Relaxed structures from a DFT study of these cases:
- C on Ga's site with added H near the interface of Al2O3 on GaN(0001)
- C on Ga's site near the interface of Al2O3 on GaN(0001)

They can include metastable forms and reference structures, such as a clean host or a free molecule. Learned potentials proposed many of the starting structures, and made any amorphous part.

A periodic cell (Al52CGa74H5N75O79, charge +1, net moment 1 μB), relaxed in r2SCAN:
286
Lattice="11.4785 0 0 -0.4415 11.47 0 -0.3313 -0.3754 23.6772" pbc="T T T"
N 7.843 5.493 0.039
N 0.784 10.083 0.049
N 8.735 2.457 0.116
N 2.506 4.011 0.1
N 10.952 4.78 0.139
N 6.946 8.553 0.15
N 6.531 0.173 0.233
N 0.328 1.672 0.223
N 4.726 6.268 0.188
N 3.884 9.364 0.213
N 1.671 7.063 0.268
N 10.026 7.825 0.293
N 9.156 10.891 0.296
Ga 5.148 1.482 0.671
Ga 2.147 2.199 0.715
Ga 7.341 3.732 0.668
Ga 8.293 0.732 0.849
Ga 10.47 3.001 0.776
Ga 4.298 4.465 0.756
Ga 1.214 5.254 0.831
Ga 9.558 5.989 0.788
Ga 6.541 6.748 0.766
Ga 3.459 7.573 0.845
Ga 0.323 8.353 0.819
Ga 5.657 9.83 0.822
Ga 2.523 10.624 0.768
Ga 10.966 11.318 0.83
Ga 8.665 9.086 0.869
N 5.171 1.435 2.667
N 2.097 2.218 2.693
N 10.505 2.957 2.735
N 7.382 3.715 2.674
N 4.289 4.487 2.723
N 9.59 5.988 2.739
N 6.511 6.784 2.73
N 8.285 0.688 2.78
N 1.215 5.308 2.798
N 3.395 7.567 2.802
N 0.306 8.319 2.76
N 8.697 9.092 2.792
N 5.637 9.859 2.76
N 2.502 10.612 2.758
N 10.968 11.335 2.796
Ga 3.416 0.945 3.337
Ga 5.625 3.21 3.329
Ga 7.817 5.485 3.344
Ga 4.745 6.268 3.346
Ga 10.02 7.785 3.328
Ga 6.502 0.188 3.363
Ga 0.352 1.675 3.376
Ga 8.72 2.481 3.368
Ga 2.529 3.997 3.378
Ga 10.929 4.74 3.388
Ga 6.937 8.566 3.392
Ga 3.868 9.367 3.376
Ga 9.168 10.875 3.396
Ga 1.613 7.104 3.457
Ga 0.776 10.033 3.468
N 9.803 7.713 5.245
N 6.523 0.19 5.316
N 3.412 0.974 5.3
N 0.362 1.611 5.339
N 8.746 2.465 5.327
N 5.628 3.224 5.293
N 2.497 4.057 5.342
N 10.944 4.724 5.344
N 7.82 5.491 5.299
N 4.756 6.277 5.301
N 6.944 8.583 5.337
N 3.883 9.376 5.326
N 9.188 10.87 5.345
N 1.532 7.279 5.485
N 0.798 9.842 5.488
Ga 4.303 4.496 5.935
Ga 6.532 6.787 5.945
Ga 3.497 7.569 5.943
Ga 8.295 0.684 5.964
Ga 5.192 1.454 5.953
Ga 2.087 2.235 5.986
Ga 10.522 2.92 5.984
Ga 7.395 3.716 5.954
Ga 1.167 5.345 6.029
Ga 9.585 5.943 5.965
Ga 8.707 9.116 5.974
Ga 5.644 9.886 5.963
Ga 2.59 10.684 5.969
Ga 10.953 11.285 6.032
C 1.106 8.544 6.295
H 2.054 8.819 6.729
N 0.422 8.336 7.656
N 8.306 0.671 7.912
N 5.187 1.454 7.895
N 2.104 2.21 7.939
N 10.532 2.944 7.94
N 7.424 3.737 7.9
N 4.322 4.513 7.873
N 9.619 6.003 7.894
N 6.556 6.813 7.885
N 3.462 7.576 7.895
N 8.775 9.101 7.903
N 5.655 9.888 7.904
N 2.562 10.648 7.919
N -0.062 -0.105 7.963
N 1.218 5.273 7.974
Ga 10.095 7.791 8.445
Ga 8.747 2.452 8.548
Ga 5.646 3.236 8.512
Ga 2.582 3.985 8.549
Ga 4.791 6.294 8.497
Ga 6.99 8.612 8.515
Ga 3.896 9.375 8.547
Ga 6.526 0.21 8.562
Ga 3.439 0.95 8.594
Ga 0.361 1.67 8.638
Ga 10.91 4.738 8.588
Ga 7.85 5.526 8.557
Ga 1.71 7.055 8.559
Ga 0.818 10.1 8.598
Ga 9.199 10.886 8.585
N 5.646 3.259 10.433
N 4.796 6.322 10.411
N 10.12 7.764 10.43
N 7.009 8.666 10.438
N 6.503 0.254 10.504
N 3.412 0.932 10.54
N 8.754 2.455 10.481
N 2.613 3.982 10.503
N 10.89 4.743 10.549
N 7.831 5.54 10.51
N 1.709 7.042 10.523
N 3.874 9.381 10.476
N 0.817 10.011 10.544
N 9.23 10.891 10.519
N 0.36 1.636 10.625
Ga 1.237 5.223 10.996
Ga 8.806 9.1 11.049
Ga 7.408 3.725 11.054
Ga 4.39 4.559 11.076
Ga 6.526 6.871 11.071
Ga 3.507 7.594 11.08
Ga 5.656 9.927 11.068
Ga 8.294 0.671 11.185
Ga 5.162 1.525 11.175
Ga 2.137 2.219 11.209
Ga 10.487 2.928 11.151
Ga 9.559 6.037 11.242
Ga 0.353 8.239 11.237
Ga 2.556 10.614 11.202
Ga -0.497 11.271 11.289
H 8.334 0.611 12.716
O 1.117 5.042 12.825
O 6.59 7.395 12.827
O 4.798 1.94 12.945
O 7.327 3.371 12.872
O 4.785 4.786 12.913
O 3.883 7.515 12.88
O 9.107 8.945 12.876
O 5.339 10.01 12.875
O 1.847 2.465 13.039
O 10.409 3.01 13.079
O 9.054 6.142 13.103
O 0.238 7.853 13.131
O -0.228 10.705 13.074
O 2.562 10.833 13.077
Al 8.153 7.682 13.647
Al 5.613 3.313 13.748
Al 0.522 3.604 13.791
Al 5.301 8.398 13.806
Al 8.738 2.907 13.885
Al 4.038 6.076 13.913
Al 0.852 6.388 13.932
Al 4.167 10.916 13.941
Al 10.581 9.202 14.056
Al 1.142 11.133 14.303
Al 2.855 2.399 14.52
O 8.665 1.337 14.748
O -0.274 5.238 14.818
O 2.439 6.203 14.755
O 6.978 8.635 14.838
Al 9.351 5.743 14.894
O 5.552 0.478 15.011
O 4.128 3.599 14.989
O 4.255 9.435 14.969
O 5.09 6.875 15.053
O 9.657 7.63 15.081
O 3.065 0.735 15.197
O 0.431 0.777 15.177
O 6.663 2.985 15.223
O 8.986 4.029 15.175
O 0.713 9.611 15.217
O 9.444 10.251 15.188
Al 10.155 0.506 15.367
O 1.371 3.143 15.353
Al 7.038 1.183 15.594
O 7.536 5.953 15.635
Al 7.966 9.652 15.932
Al 6.51 7.331 16.117
Al 7.468 4.235 16.281
Al 4.515 0.846 16.499
Al 2.43 6.504 16.503
Al 0.632 1.986 16.634
Al -0.15 5.085 16.63
O 7.269 11.104 16.563
Al 4.342 3.969 16.719
Al 4.078 9.171 16.66
O 10.333 1.458 16.835
O 2.6 8.226 16.841
O 0.746 6.536 16.874
Al 0.975 9.083 16.881
O 9.735 5.835 16.953
Al 9.621 7.617 17.01
O 7.974 8.28 17.069
O 6.155 1.45 17.208
O 3.814 2.37 17.269
O 5.335 8.065 17.347
O 5.92 4.535 17.358
O 3.221 5.216 17.409
O 10.76 8.914 17.426
O 0.01 3.575 17.505
O 3.982 10.764 17.464
O 8.505 3.829 17.766
Al 9.553 2.463 18.026
Al 7.146 0.372 18.083
O 1.52 1.4 18.117
O 1.548 9.853 18.47
Al 9.055 5.369 18.694
O 8.493 1.194 18.764
Al 3.273 2.316 18.95
O 9.69 7.229 19.001
Al 5.064 7.684 19.059
Al 10.264 9.313 19.108
Al 1.528 -0.022 19.203
Al 5.88 4.64 19.186
O 5.903 10.807 19.263
O -0.635 11.03 19.303
Al 0.304 3.483 19.385
O 2.127 3.682 19.354
Al 2.92 5.324 19.377
O 4.638 6.017 19.419
O 3.74 8.82 19.43
O 8.677 10.127 19.367
Al 4.087 10.659 19.367
O 10.562 2.207 19.498
O 10.698 4.968 19.452
O 1.663 6.647 19.456
O 3.387 0.607 19.611
Al 9.861 0.511 19.685
O 4.792 3.276 19.668
O 7.523 5.205 19.705
Al 1.936 8.451 19.653
Al -0.206 6.674 19.822
O 6.483 8.104 19.947
Al 7.106 9.696 19.877
O 0.102 8.511 20.082
O 1.568 -0.281 21.145
O 0.527 3.626 21.318
O 3.029 5.141 21.313
O 3.966 10.623 21.344
O 9.322 0.636 21.42
O 6.722 2.097 21.355
Al 5.222 2.946 21.545
O 5.786 4.777 21.544
O 2.025 8.647 21.48
O 3.392 2.288 21.575
O 8.956 3.862 21.591
Al 7.586 5.129 21.641
O 10.777 6.321 21.567
O 7.239 9.761 21.649
Al 3.151 0.459 21.684
O 8.006 6.919 21.729
O 4.812 7.645 21.76
O 10.021 9.262 21.757
Al 0.464 9.591 21.766
Al 8.341 2.137 21.901
Al 2.221 3.646 21.878
Al 10.602 4.521 21.925
Al 6.616 8.07 21.885
Al 4.459 5.9 21.996
Al 3.647 9.005 22.026
Al 9.614 7.525 22.14
Al 8.764 10.483 22.148
H 6.236 -0.229 22.889
H -0.026 1.257 22.879
H 1.347 6.704 22.924
N 3.074 0.507 23.674
N 5.245 2.864 23.659

A periodic cell (Al52CGa74H5N75O79, charge +2), relaxed in r2SCAN:
286
Lattice="11.4785 0 0 -0.4415 11.47 0 -0.3313 -0.3754 23.6772" pbc="T T T"
N 3.419 0.886 -0.002
N 0.795 10.089 0.044
N 8.739 2.457 0.118
N 2.518 4.01 0.094
N 10.95 4.787 0.143
N 7.859 5.501 0.062
N 6.537 0.172 0.239
N 0.336 1.679 0.212
N 4.737 6.272 0.194
N 1.687 7.054 0.247
N 6.966 8.553 0.174
N 3.896 9.366 0.22
N 10.036 7.824 0.287
N 9.157 10.883 0.304
Ga 5.161 1.49 0.664
Ga 2.158 2.201 0.7
Ga 7.354 3.74 0.669
Ga 2.534 10.629 0.75
Ga 8.299 0.733 0.844
Ga 10.473 3.004 0.766
Ga 4.307 4.47 0.753
Ga 1.221 5.246 0.81
Ga 9.571 6.004 0.809
Ga 6.549 6.748 0.777
Ga 3.468 7.573 0.836
Ga 0.337 8.343 0.774
Ga 5.673 9.828 0.825
Ga 10.968 11.326 0.803
Ga 8.692 9.073 0.892
N 5.19 1.449 2.671
N 2.11 2.215 2.687
N 10.511 2.955 2.729
N 7.406 3.735 2.684
N 4.298 4.501 2.727
N 6.514 6.787 2.75
N 0.342 8.314 2.707
N 8.292 0.689 2.78
N 1.22 5.289 2.777
N 9.619 6.024 2.787
N 3.395 7.574 2.806
N 8.752 9.067 2.842
N 5.659 9.855 2.776
N 2.515 10.621 2.771
N 10.965 11.346 2.776
Ga 3.436 0.958 3.318
Ga 5.645 3.235 3.316
Ga 6.512 0.193 3.358
Ga 0.363 1.681 3.357
Ga 8.728 2.484 3.364
Ga 2.542 3.995 3.362
Ga 10.936 4.731 3.383
Ga 7.837 5.506 3.359
Ga 4.741 6.284 3.363
Ga 1.613 7.077 3.415
Ga 10.106 7.795 3.397
Ga 6.97 8.558 3.395
Ga 3.88 9.368 3.357
Ga 0.769 10.039 3.364
Ga 9.17 10.879 3.388
N 6.522 0.194 5.318
N 3.466 1.032 5.291
N 0.378 1.611 5.324
N 8.746 2.467 5.326
N 5.664 3.297 5.286
N 2.507 4.046 5.329
N 10.934 4.704 5.337
N 7.875 5.565 5.317
N 4.684 6.348 5.324
N 7.048 8.566 5.344
N 3.917 9.38 5.324
N 9.177 10.867 5.338
N 1.37 7.257 5.45
N 0.518 9.627 5.421
N 10.355 7.822 5.454
H 1.451 9.733 5.805
Ga 4.297 4.537 5.933
Ga 8.294 0.688 5.967
Ga 5.27 1.545 5.95
Ga 2.092 2.243 5.993
Ga 10.516 2.917 5.985
Ga 7.44 3.77 5.956
Ga 1.159 5.296 6.005
Ga 9.653 5.997 5.985
Ga 6.51 6.802 5.957
Ga 3.351 7.632 5.975
C 0.238 8.204 5.964
Ga 8.822 9.083 5.99
Ga 5.748 9.857 5.961
Ga 10.898 11.335 6.019
Ga 3.047 10.84 6.115
N 0.311 8.275 7.556
N -0.07 -0.111 7.935
N 8.298 0.663 7.91
N 5.182 1.456 7.888
N 2.097 2.205 7.937
N 10.524 2.929 7.936
N 7.42 3.738 7.899
N 4.309 4.514 7.867
N 1.2 5.251 7.949
N 9.602 5.997 7.911
N 6.529 6.814 7.891
N 3.407 7.585 7.893
N 8.769 9.085 7.914
N 5.642 9.881 7.896
N 2.567 10.645 7.915
Ga 5.64 3.247 8.516
Ga 4.759 6.299 8.491
Ga 1.647 7.052 8.494
Ga 10.065 7.771 8.514
Ga 6.982 8.607 8.525
Ga 0.786 10.049 8.502
Ga 6.52 0.206 8.569
Ga 3.431 0.978 8.624
Ga 0.354 1.661 8.641
Ga 8.738 2.446 8.553
Ga 2.571 3.988 8.551
Ga 10.894 4.724 8.594
Ga 7.832 5.525 8.566
Ga 3.893 9.345 8.57
Ga 9.188 10.874 8.588
N 5.632 3.254 10.431
N 4.772 6.322 10.402
N 6.99 8.666 10.441
N 6.489 0.25 10.502
N 3.401 0.928 10.544
N 8.742 2.447 10.481
N 2.599 3.979 10.497
N 10.872 4.734 10.548
N 7.81 5.537 10.514
N 1.677 7.04 10.475
N 10.091 7.755 10.465
N 3.861 9.373 10.476
N 0.804 9.988 10.469
N 9.219 10.882 10.512
N 0.351 1.624 10.617
Ga 1.219 5.225 10.988
Ga 7.396 3.72 11.058
Ga 4.376 4.558 11.078
Ga 6.501 6.868 11.076
Ga 3.474 7.583 11.073
Ga 8.782 9.099 11.07
Ga 5.64 9.925 11.082
Ga 8.284 0.665 11.188
Ga 5.155 1.521 11.184
Ga 2.123 2.218 11.211
Ga 10.478 2.918 11.157
Ga 0.338 8.232 11.231
Ga 2.531 10.601 11.184
Ga 9.538 6.024 11.262
Ga -0.5 11.251 11.263
H 8.319 0.582 12.717
O 1.115 5.044 12.815
O 6.567 7.401 12.825
O 4.783 1.937 12.948
O 7.32 3.36 12.869
O 4.783 4.785 12.908
O 3.858 7.51 12.87
O 9.085 8.94 12.887
O 5.31 10.019 12.878
O 1.841 2.465 13.032
O -0.229 10.678 13.041
O 10.405 3.01 13.076
O 9.034 6.136 13.109
O 0.233 7.844 13.118
O 2.539 10.824 13.051
Al 8.13 7.675 13.654
Al 5.609 3.31 13.752
Al 0.521 3.606 13.792
Al 5.276 8.408 13.809
Al 8.733 2.908 13.89
Al 4.031 6.075 13.91
Al 0.852 6.386 13.93
Al 4.133 10.937 13.951
Al 10.569 9.186 14.057
Al 1.13 11.115 14.284
Al 2.86 2.387 14.508
O 8.669 1.334 14.742
O -0.272 5.232 14.816
O 2.435 6.195 14.756
O 6.965 8.638 14.839
Al 9.35 5.744 14.898
O 5.564 0.476 15.01
O 4.128 3.595 14.982
O 5.078 6.883 15.048
O 4.23 9.443 14.967
O 9.659 7.628 15.079
O 3.088 0.71 15.163
O 0.434 0.764 15.165
O 6.668 2.983 15.22
O 8.987 4.03 15.177
O 0.705 9.597 15.206
O 9.443 10.248 15.182
O 1.377 3.13 15.347
Al 10.156 0.502 15.366
Al 7.046 1.181 15.594
O 7.531 5.956 15.626
Al 7.964 9.652 15.93
Al 6.503 7.332 16.115
Al 7.468 4.235 16.279
Al 4.531 0.842 16.499
Al 2.428 6.5 16.505
Al 0.636 1.983 16.63
Al -0.152 5.085 16.63
O 7.28 11.107 16.565
Al 4.34 3.967 16.713
Al 4.073 9.172 16.659
O 10.34 1.459 16.831
O 2.598 8.222 16.844
O 0.743 6.536 16.873
Al 0.973 9.078 16.875
O 9.732 5.835 16.951
Al 9.621 7.618 17.012
O 7.973 8.279 17.066
O 6.164 1.451 17.21
O 3.817 2.364 17.258
O 5.919 4.537 17.349
O 5.332 8.066 17.345
O 3.22 5.211 17.412
O 10.759 8.916 17.424
O 0.017 3.575 17.505
O 3.986 10.764 17.466
O 8.506 3.828 17.766
Al 9.558 2.461 18.026
Al 7.154 0.373 18.085
O 1.532 1.4 18.112
O 1.551 9.851 18.466
Al 9.056 5.367 18.694
O 8.5 1.193 18.768
Al 3.27 2.312 18.937
O 9.693 7.228 19.002
Al 5.07 7.685 19.058
Al 10.268 9.315 19.106
Al 1.533 -0.024 19.198
Al 5.883 4.641 19.173
O 5.909 10.807 19.264
O -0.63 11.031 19.303
Al 0.306 3.484 19.386
O 2.132 3.678 19.366
Al 2.925 5.324 19.376
O 4.645 6.018 19.422
O 3.746 8.82 19.437
O 8.683 10.126 19.383
Al 4.095 10.66 19.365
O 10.569 2.206 19.499
O 10.699 4.967 19.456
O 1.666 6.646 19.457
O 3.393 0.608 19.614
Al 1.941 8.45 19.649
Al 9.867 0.511 19.691
O 4.796 3.279 19.663
O 7.523 5.204 19.705
Al -0.202 6.673 19.819
Al 7.108 9.696 19.882
O 6.485 8.104 19.953
O 0.106 8.514 20.084
O 1.575 -0.278 21.144
O 0.528 3.627 21.326
O 3.036 5.145 21.316
O 3.976 10.626 21.348
O 9.327 0.635 21.429
O 6.723 2.09 21.359
Al 5.228 2.947 21.533
O 2.032 8.647 21.482
O 3.406 2.29 21.581
O 8.954 3.862 21.596
O 5.794 4.774 21.56
Al 7.59 5.13 21.636
O 10.78 6.322 21.567
Al 3.162 0.462 21.671
O 8.006 6.916 21.734
O 7.237 9.76 21.658
O 4.823 7.648 21.777
O 10.026 9.262 21.766
Al 0.469 9.593 21.753
Al 8.342 2.135 21.898
Al 2.229 3.646 21.865
Al 10.601 4.524 21.921
Al 6.623 8.071 21.893
Al 4.469 5.901 21.996
Al 3.655 9.007 22.022
Al 9.615 7.524 22.132
Al 8.764 10.478 22.15
H 6.24 -0.235 22.894
H -0.017 1.272 22.867
H 1.381 6.686 22.903
N 5.258 2.87 23.671

A periodic cell (Al52CGa74H5N75O79, charge +2), relaxed in r2SCAN:
286
Lattice="11.4785 0 0 -0.4415 11.47 0 -0.3313 -0.3754 23.6772" pbc="T T T"
N 0.803 10.111 0.038
N 8.736 2.466 0.117
N 2.523 4.031 0.089
N 10.951 4.806 0.144
N 7.864 5.514 0.072
N 6.538 0.178 0.239
N 0.338 1.713 0.176
N 4.74 6.285 0.203
N 6.978 8.562 0.182
N 3.909 9.367 0.204
N 1.681 7.078 0.273
N 10.052 7.843 0.311
N 9.152 10.89 0.297
Ga 5.166 1.501 0.66
Ga 2.162 2.214 0.683
Ga 7.354 3.75 0.672
Ga 2.562 10.652 0.719
Ga 8.299 0.739 0.845
Ga 10.47 3.023 0.757
Ga 4.312 4.481 0.754
Ga 1.221 5.261 0.81
Ga 9.576 6.021 0.818
Ga 6.552 6.761 0.787
Ga 3.469 7.586 0.843
Ga 0.347 8.386 0.812
Ga 5.676 9.834 0.829
Ga 10.965 11.365 0.765
Ga 8.7 9.086 0.909
N 5.204 1.462 2.662
N 2.114 2.232 2.668
N 10.495 2.986 2.716
N 7.404 3.745 2.686
N 4.304 4.509 2.728
N 2.575 10.661 2.688
N 10.951 11.416 2.713
N 8.294 0.691 2.782
N 1.213 5.303 2.784
N 9.623 6.048 2.801
N 6.515 6.8 2.76
N 3.387 7.574 2.818
N 0.368 8.397 2.767
N 5.663 9.852 2.779
N 8.769 9.074 2.87
Ga 3.451 0.977 3.318
Ga 0.356 1.729 3.337
Ga 5.645 3.235 3.325
Ga 2.547 4.002 3.349
Ga 0.823 10.193 3.317
Ga 6.511 0.193 3.359
Ga 8.723 2.488 3.361
Ga 10.929 4.744 3.385
Ga 7.834 5.513 3.356
Ga 4.741 6.289 3.369
Ga 1.601 7.09 3.412
Ga 10.138 7.81 3.406
Ga 6.977 8.57 3.415
Ga 3.874 9.377 3.362
Ga 9.195 10.897 3.384
N 6.519 0.172 5.315
N 3.453 0.991 5.287
N 0.351 1.728 5.304
N 8.727 2.454 5.326
N 5.642 3.251 5.293
N 2.528 4.019 5.318
N 10.914 4.71 5.346
N 7.836 5.534 5.319
N 4.685 6.327 5.332
N 3.865 9.358 5.324
N 0.859 10.33 5.253
N 9.214 10.864 5.343
N 7.042 8.572 5.366
N 1.325 7.16 5.501
N 10.412 7.754 5.5
H 0.647 9.398 5.574
Ga 5.21 1.468 5.944
Ga 4.308 4.511 5.936
Ga 11.383 -0.02 5.974
Ga 8.285 0.664 5.96
Ga 2.109 2.213 5.968
Ga 10.483 2.93 5.985
Ga 7.4 3.728 5.957
Ga 1.167 5.163 6.031
Ga 9.584 5.918 6.007
Ga 6.503 6.802 5.963
Ga 3.373 7.616 5.993
Ga 8.816 9.1 6.017
Ga 5.665 9.858 5.958
Ga 2.618 10.699 5.951
C 0.183 7.688 6.176
N 0.264 8.006 7.514
N -0.083 -0.122 7.922
N 8.292 0.639 7.909
N 5.176 1.43 7.889
N 2.092 2.17 7.927
N 10.505 2.913 7.942
N 7.404 3.709 7.903
N 4.304 4.491 7.873
N 9.572 5.954 7.926
N 6.524 6.794 7.898
N 3.406 7.558 7.906
N 8.766 9.067 7.932
N 5.629 9.859 7.898
N 2.541 10.605 7.892
N 1.2 5.19 7.967
Ga 5.627 3.212 8.515
Ga 4.759 6.273 8.5
Ga 1.684 6.98 8.529
Ga 10.011 7.725 8.544
Ga 6.962 8.593 8.526
Ga 3.871 9.345 8.549
Ga 6.509 0.182 8.561
Ga 3.436 0.929 8.588
Ga 0.346 1.662 8.642
Ga 8.723 2.421 8.557
Ga 2.579 3.936 8.562
Ga 10.881 4.697 8.613
Ga 7.803 5.49 8.58
Ga 0.823 10.188 8.596
Ga 9.183 10.863 8.592
N 5.624 3.232 10.434
N 4.767 6.3 10.411
N 6.982 8.647 10.445
N 6.482 0.231 10.499
N 3.393 0.9 10.529
N 8.735 2.426 10.486
N 2.596 3.952 10.506
N 7.8 5.514 10.528
N 1.674 7.013 10.491
N 10.079 7.73 10.479
N 3.85 9.355 10.469
N 0.79 9.974 10.508
N 9.213 10.865 10.518
N 0.343 1.607 10.62
N 10.866 4.715 10.563
Ga 1.217 5.193 11.002
Ga 7.385 3.695 11.062
Ga 4.373 4.535 11.085
Ga 6.495 6.851 11.087
Ga 3.476 7.569 11.077
Ga 8.77 9.085 11.08
Ga 5.629 9.908 11.078
Ga 8.27 0.645 11.194
Ga 5.143 1.499 11.178
Ga 2.121 2.189 11.212
Ga 10.467 2.897 11.166
Ga 0.328 8.202 11.24
Ga 2.541 10.585 11.202
Ga 9.526 5.998 11.279
Ga -0.522 11.246 11.294
H 8.309 0.557 12.723
O 1.114 5.026 12.826
O 6.568 7.392 12.834
O 4.773 1.92 12.946
O 7.315 3.34 12.873
O 4.785 4.771 12.913
O 3.864 7.504 12.873
O 9.085 8.929 12.894
O 5.303 10.014 12.876
O 1.834 2.441 13.033
O 10.4 2.996 13.085
O 9.033 6.125 13.121
O 0.233 7.828 13.121
O -0.235 10.674 13.061
O 2.536 10.812 13.063
Al 8.129 7.666 13.666
Al 5.605 3.291 13.756
Al 0.519 3.588 13.799
Al 5.277 8.407 13.814
Al 8.727 2.901 13.901
Al 4.04 6.068 13.911
Al 0.855 6.373 13.938
Al 4.134 10.937 13.958
Al 10.566 9.176 14.073
Al 1.129 11.103 14.301
Al 2.861 2.371 14.505
O 8.67 1.325 14.746
O -0.269 5.223 14.825
O 2.443 6.185 14.753
O 6.965 8.636 14.843
Al 9.354 5.739 14.911
O 5.565 0.477 15.015
O 4.13 3.575 14.985
O 4.237 9.443 14.972
O 5.079 6.877 15.054
O 9.659 7.626 15.084
O 3.092 0.698 15.168
O 0.438 0.752 15.185
O 6.673 2.978 15.222
O 8.984 4.026 15.183
O 0.702 9.577 15.209
O 9.441 10.246 15.192
O 1.383 3.118 15.345
Al 10.159 0.5 15.378
Al 7.049 1.176 15.601
O 7.535 5.957 15.631
Al 7.962 9.651 15.935
Al 6.504 7.33 16.122
Al 7.466 4.235 16.282
Al 4.533 0.844 16.507
Al 2.442 6.506 16.498
Al 0.64 1.99 16.639
Al -0.139 5.103 16.639
O 7.279 11.106 16.571
Al 4.336 3.962 16.714
Al 4.081 9.177 16.666
O 10.339 1.482 16.828
O 0.746 6.573 16.845
O 2.614 8.222 16.846
Al 0.971 9.045 16.877
O 9.739 5.837 16.955
Al 9.618 7.62 17.021
O 7.971 8.278 17.07
O 6.167 1.453 17.215
O 3.817 2.363 17.268
O 5.917 4.538 17.346
O 5.339 8.07 17.349
O 3.214 5.209 17.407
O 10.753 8.92 17.428
O 0.043 3.594 17.509
O 3.992 10.767 17.473
O 8.505 3.836 17.772
Al 9.55 2.466 18.031
Al 7.154 0.373 18.091
O 1.53 1.405 18.12
O 1.55 9.845 18.462
Al 9.059 5.373 18.701
O 8.502 1.195 18.769
Al 3.283 2.321 18.954
O 9.693 7.229 19.003
Al 5.076 7.688 19.062
Al 10.272 9.323 19.11
Al 1.537 -0.025 19.194
Al 5.887 4.648 19.17
O 5.914 10.805 19.267
O -0.628 11.038 19.301
Al 0.311 3.49 19.388
O 2.139 3.685 19.376
Al 2.928 5.332 19.377
O 4.647 6.021 19.411
O 1.662 6.65 19.448
O 3.751 8.821 19.441
O 8.686 10.131 19.385
Al 4.101 10.662 19.372
O 10.568 2.216 19.498
O 10.7 4.973 19.463
O 3.401 0.611 19.613
Al 1.943 8.453 19.65
Al 9.87 0.517 19.693
O 4.806 3.287 19.663
O 7.524 5.213 19.708
Al -0.204 6.681 19.829
Al 7.114 9.692 19.881
O 6.497 8.1 19.952
O 0.107 8.519 20.087
O 1.583 -0.276 21.135
O 0.529 3.636 21.327
O 3.041 5.163 21.316
O 3.981 10.629 21.342
O 9.327 0.641 21.428
O 6.725 2.098 21.355
Al 5.233 2.959 21.538
O 2.037 8.648 21.48
O 3.408 2.306 21.565
O 8.956 3.871 21.599
O 5.799 4.786 21.566
Al 7.594 5.14 21.642
O 10.786 6.334 21.575
Al 3.168 0.473 21.66
O 8.021 6.924 21.746
O 7.236 9.764 21.655
O 4.837 7.65 21.772
O 10.028 9.27 21.767
Al 0.476 9.599 21.754
Al 8.342 2.142 21.899
Al 2.233 3.662 21.859
Al 10.604 4.535 21.922
Al 6.633 8.074 21.9
Al 4.473 5.909 22.007
Al 3.664 9.007 22.012
Al 8.761 10.483 22.146
Al 9.627 7.537 22.153
H -0.012 1.328 22.831
H 6.242 -0.235 22.894
H 1.359 6.724 22.928
N 3.097 0.534 23.647
N 5.261 2.883 23.665
